Calculated properties

When cubic Cr₃Ge (Fm3̄m) ((111) in-plane biaxial strain of +1%, no out-of-plane cell relaxation) is calculated with r²SCAN, the net magnetization is 0.50 μ_B/atom.
We ran r2SCAN-L on tetragonal UCo₅Si₃ (P4/mmm) (+0.75% equibiaxial strain in (001)) and found that its net magnetization is 0.76 μ_B/atom.